The reaction Mo(cht)(CO)3 → C10H7MoO3* + H* (by C-H scission, on the surface's metal atoms; Mo(cht)(CO)3 = tricarbonyl(cycloheptatriene)molybdenum) at a full inhibitor layer of aniline (bound by aniline → C6H6N* + ½ H2; 4.5 per nm²) on bare TiN(100) (1.78 nm² cell, gas at 10 Pa) was studied in transition-state theory on optB88-vdW//r2SCAN+rVV10 (remark: not checked against measurements; from a constrained structure, not a true saddle; other bonds change too; the final products' energy is unknown; with estimated vibrations), where its log10 of the net rate per site in s⁻¹, ignoring competing reactions (150 °C) equals -51.3, its log10 of the net rate per site in s⁻¹, ignoring competing reactions (250 °C) equals -42.1 and its log10 of the net rate per site in s⁻¹, ignoring competing reactions (350 °C) equals -35.8.
The reaction F* + Hf(OtBu)4 → OtBu* + HfF(OtBu)3 (Hf(OtBu)4 = tetrakis(tert-butoxo)hafnium) on a-Si3N4 with 4.3 F/nm² and 4.3 NH/nm² (1.16 nm² slab cell, gas phase at 10 Pa) was studied in transition-state theory on rev-vdW-DF2//r2SCAN+rVV10 (remark: this method missed its lab check on sticking probabilities; crowded by its periodic images; its edge-sharing tetrahedra may be unusually reactive; one patch of a glass that a learned potential made; the slab has a lower form; with estimated vibrations), where its log10 of the net rate per site in s⁻¹, ignoring competing reactions (150 °C) equals -8.6, its log10 of the net rate per site in s⁻¹, ignoring competing reactions (250 °C) equals -8.1, its log10 of the net rate per site in s⁻¹, ignoring competing reactions (350 °C) equals -7.6 and its log10 of the net rate per site in s⁻¹, ignoring competing reactions (450 °C) equals -7.3.